- cubic pyrochlore calcium pyrotantalate, point defect Fe_Ca, 1 out of 8: DFT-HSE06 calculated energy of the lowest unoccupied state relative to the highest occupied state 2.578 eV, net spin magnetization integrated over the cell 4 μB, maximum spin magnetic moment on a single atom 3.647 μB
- Po2Bi2Se (space group R-3m), neutral Po-on-Se antisite, 35-atom cell: rVV10 calculated energy of the lowest unoccupied state relative to the highest occupied state 0.000 eV
- chalcopyrite copper gallium sulfide, point defect Bi_S, 1 out of 16: DD-RSH-CAM calculated energy of the lowest unoccupied state relative to the highest occupied state 0.875 eV, net spin magnetization integrated over the cell 1 μB, maximum spin magnetic moment on a single atom 0.250 μB
- ordered In₀.₅Ga₀.₅As (space group I4̄2m), point defect Pb_Ga (site 2 of 2), dopant: Pb, 25%: GAM calculated energy of the lowest unoccupied state relative to the highest occupied state 0.000 eV
- Sc₄RuZn (space group P4/mmm), neutral point defect Ru_Sc (4-fold site), supercell of 24 atoms: DFT-r2SCAN (remark: doubtful: the moment doesn't fit the electron count, so bands are partly filled on this k-mesh) calculated energy of the lowest unoccupied state relative to the highest occupied state 0.000 eV
- AgGa₂S₃I (space group Cm), point defect N_S (next to 2 Ag and 2 Ga), 1 out of 15: HISS calculated energy of the lowest unoccupied state relative to the highest occupied state 1.280 eV, net spin magnetization integrated over the cell 1 μB, maximum spin magnetic moment on a single atom 0.578 μB
- Mg₇PdC₄ (space group Amm2), middle pair: DFT-HSE06 calculated energy of the lowest unoccupied state relative to the highest occupied state 0.000 eV
- LiNbO3-type magnesium titanate, point defect Sb_Ti, 1 out of 8: DD-r²SCANH (remark: doubtful: a hybrid seldom loses a moment, so this one has probably kept a false state from its start) calculated energy of the lowest unoccupied state relative to the highest occupied state 0.000 eV, net spin magnetization integrated over the cell 0.000 μB, maximum spin magnetic moment on a single atom 0.000 μB